{"formula": "Rh_i in amorphous TiO2", "case": "total charge +1, sample mean over the set of cells", "xc": "DD-PBE0 on r2SCAN geometries", "remark": "not checked against measurements; a learned potential made the glass; an electronic state is unsure", "barrier for 10 Å migration out of its deepest site [eV]": 2.17}
{"formula": "the second transition state in the aqueous cleavage of the Si-N bond of SiF3-N(SiH3)2 (a cluster model of silicon nitride) by water", "case": "6 further explicit waters, in pure water, associative path; at this point: H transfer", "xc": "ωB97M-V/SMD//B3LYP-D4", "Si–N(leaving group) Wiberg bond index": 0.73, "IAO charge on the central Si atom [e]": 1.97, "partial charge on the leaving nitrogen from intrinsic atomic orbital analysis [e]": -1.33}
{"formula": "SiMe3Cl adsorbed on β-Si3N4(0001) with 6.0 Cl and 6.0 NH per nm²", "case": "molecular adsorption, coverage 0.67 nm⁻²", "xc": "HSE06-D3//r2SCAN+rVV10", "remark": "not checked against measurements", "E_slab+ads − E_slab − E_ads,free [eV]": -0.40}
{"formula": "ordered Hf0.5Zr0.5O2", "sg": "Pc", "case": "vacancy-strontium pair (V(O)–Sr(Hf)), polar orthorhombic phase, Hf and Zr in alternate (001) planes, charge +1, spin 1/2, on the O site with 2 Hf and 1 Zr at a mean 2.11 Å, about C1 symmetry, nucleus: Zr with 7 O at 2.07 to 2.26 Å, 2.07 Å from the atom with the most spin", "xc": "r2SCAN on HSE06 geometries", "remark": "this charge is never the stable one; the isotropic part lacks core polarization; in a test radical the isotropic part was over 25% off the all-electron value", "⁹¹Zr anisotropic hyperfine coupling constant b (A∥ = a + 2b) [MHz]": -0.75}